Computed values

Crystal & Theory & Remark & log10 of the upper-bound first-order rate constant (s⁻¹) in the high-pressure limit at 200 °C & log10 of the upper-bound first-order rate constant (s⁻¹) in the high-pressure limit at 300 °C & log10 of the upper-bound first-order rate constant (s⁻¹) in the high-pressure limit at 400 °C \\
\hline
gas-phase reaction Zr(nPr)(NMe2)3 → Zr(NMe2)3 + nPr & a collision-limit estimate on PBE0-D3(BJ) & not checked against measurements & -10.7 & -5.3 & -1.6 \\